Zn(NH3)2I2 (space group Fmm2)
functional: HSE06+D3
energy of formation: -0.6 eV/atom